DFT results

Task: estimate the B3LYP-D4/C-PCM result for the second intermediate in the aqueous cleavage of the Hf-O bond of HfF3-OSi(OH)3 (a cluster model of a silicate of Hf) by HF2⁻ (3 further explicit waters, etchant at 1 mol/L, a path on which the metal first binds the new group; at this point: with the bond whole and a new group other than water on the metal).
Answer: length of the Hf–O bond to the leaving group 2.264 Å

Task: estimate the ωB97X-D3(BJ) result for gaseous HfOF (name: fluorooxohafnium).
Answer: R_Hf–O 1.742 Å, R_Hf–F 1.920 Å and θ(F–Hf–O) 111 °